- NiCu<sub>3</sub>Ag<sub>2</sub> (space group P-3m1), +2% uniaxial deformation along [0001], cell otherwise fixed: r2SCAN (remark: without LO-TO splitting) top zone-centre optical mode 254 cm-1
- AgCuGa2O4 (space group P-6m2), -1.2% biaxial strain in the (0001) plane: HSE06 calculated E<sub>g</sub> (direct) 3.109 eV, E(ε) − E(0) 3.339 meV/atom, average in-plane stress (σ<sub>xx</sub> + σ<sub>yy</sub>)/2 (tensile > 0) -3.963 GPa
- Ca2CdP2 (space group P3m1): PET-OMat-S (machine-learned potential) shear modulus (VRH average) 26.89 GPa, Young's modulus (Voigt–Reuss–Hill average) 67.85 GPa, C<sub>11</sub> 88.60 GPa, C<sub>12</sub> 34.02 GPa, C<sub>13</sub> 34.08 GPa, C<sub>33</sub> 55.93 GPa
- Sc4Ga3N7 (space group R-3m), on the lattice of Sc4In3N7: DD-PBE0+SOC calculated E<sub>g</sub> (direct) 1.505 eV
- Be2Zn3S2Se3 (space group R3m): r2SCAN (remark: without LO-TO splitting) top zone-centre optical mode 602 cm-1
- Ta<sub>3</sub>NbV<sub>2</sub>C<sub>6</sub> (space group P3m1): PBEsol (remark: without LO-TO splitting) top zone-centre optical mode 701 cm-1
- RbNaLi2Se2 (space group P4mm): HSE06 calculated E<sub>g</sub> (direct) 2.956 eV
- BaTa2O6 (space group P-31m), +1.6% biaxial strain in the (0001) plane: BLYP E(ε) − E(0) 6.140 meV/atom, average in-plane stress (σ<sub>xx</sub> + σ<sub>yy</sub>)/2 (tensile > 0) 4.117 GPa
- MgThIBr5 (space group Cm): HSE06+D3(BJ) compression modulus 13 GPa
- NaLiNb<sub>2</sub>O<sub>4</sub> (space group P-6m2), periodic 2/2 multilayer: PBEsol density 5.745 g/cm3, mean NN distance 2.148 Å, lattice constant a 2.919 Å, unit cell dimension c 21.91 Å, mean Li–neighbor distance (6 nearest neighbors) 2.117 Å, mean Na–neighbor distance (6 nearest neighbors) 2.316 Å
- Mg3GeN (space group Pm-3m): r2SCAN+SOC volume per atom 15.2 A^3/atom
- Mg<sub>2</sub>HgZnS<sub>4</sub> (space group P-4m2): r2SCAN volume per atom 22.7 A^3/atom